Ir(CH$_{2}$CHCH$_{2}$)$_{2}$/IrAl(110) with mixed Al/Ir termination was studied in optB88-vdW//rev-vdW-DF2 (remark: the same calculation in rev-vdW-DF2 missed its lab check; a bond is so stretched that an adsorbate may be little more than its pieces; some starts fell apart, so it may be short-lived), where its formation energy with Ir(s), CH$_{4}$(g) and H$_{2}$(g) as reference states equals 5.36 eV.
Within r2SCAN+rVV10, the reaction Ru(EtCp)2 → Ru(EtCp)* + EtCp* (Ru(EtCp)2 = bis(ethylcyclopentadienyl)ruthenium) on amorphous InGaZnO4 with 6.9 OH per nm² (1.16 nm² cell) (remark: one patch of a glass that a learned potential made; the slab has a lower form) is found to have a newly formed Ru-O bond length in the product of 2.17 Å and a newly formed C-Zn bond length in the product of 2.15 Å.
Within transition-state theory with Eckart tunneling on ωB97M-V//ωB97X-D3(BJ), the gas-phase reaction CH3CH2SH + cyclo[OSiH2OSiH2OSiH2] → CH3CH2SSiH2OSiH2OSiH2OH (second reactant: a molecular model of a siloxane ring of three Si; surface modeled: silica) (remark: not checked against measurements) is found to have a log10 of the high-pressure-limit rate constant (cm³ molecule⁻¹ s⁻¹) at 100 °C of -33.8, a log10 of the high-pressure-limit rate constant (cm³ molecule⁻¹ s⁻¹) at 200 °C of -29.8, a log10 of the high-pressure-limit rate constant (cm³ molecule⁻¹ s⁻¹) at 300 °C of -27.2 and a log10 of the high-pressure-limit rate constant (cm³ molecule⁻¹ s⁻¹) at 400 °C of -25.3.
cleavage of the C$_{6}$F$_{5}$–CF$_{3}$ bond in gas-phase C$_{7}$F$_{8}$ (parent molecule: octafluorotoluene) was studied in B2GP-PLYP-D3(BJ)//ωB97X-D3(BJ) (remark: not checked against measurements), where its BDE at 0 K equals 4.58 eV.